First-principles data

Calculations on the KHC<sub>5</sub>O<sub>4</sub>S<sub>2</sub>(010) surface in P2<sub>1</sub>/c with r²SCAN yield a specific surface energy of 0.1 J m⁻². With RPBE, we obtain for the (101) surface of Sn3Se in Pmm2 a specific surface energy of 0.2 J m⁻². Calculations on the RhGdTe(101) surface in Pnma with r2SCAN+rVV10 yield a specific surface energy of 0.9 J m⁻². With r²SCAN, we obtain for the (11-1) surface of Cd2Sn2As3P in C2 a specific surface energy of 0.6 J m⁻². With r²SCAN, we obtain for the Zn<sub>3</sub>Pd<sub>2</sub>Sr(11-21) surface in P6/mmm a specific surface energy of 1.0 J m⁻². Calculations on the InTiNi<sub>2</sub>(311) surface in Fm-3m (no spin) with r²SCAN yield a specific surface energy of 2.0 J m⁻². Calculations on the Al<sub>3</sub>ZnHf<sub>2</sub>(11-20) surface in R-3m with r²SCAN yield a specific surface energy of 1.9 J m⁻². With r²SCAN, we obtain for the FeBi<sub>31</sub>O<sub>32</sub>Se<sub>16</sub>(102) surface in P4mm (another cut) (remark: may be polar) a specific surface energy of 0.6 J m⁻². Calculations on the PtNi<sub>3</sub>Si<sub>4</sub>(001) surface in P2<sub>1</sub>/m (no spin) with r²SCAN yield a specific surface energy of 1.7 J m⁻². With r²SCAN, we obtain for the AlCo<sub>2</sub>Si<sub>2</sub>(01-11) surface in P-3m1 (no spin) a specific surface energy of 1.8 J m⁻². With r²SCAN, we obtain for the tetragonal dimanganese boride(211) surface in I4/mcm a specific surface energy of 2.6 J m⁻². Calculations on the Nb<sub>6</sub>Zr<sub>6</sub>C<sub>11</sub>(101) surface in C2/m with r²SCAN yield a specific surface energy of 1.7 J m⁻².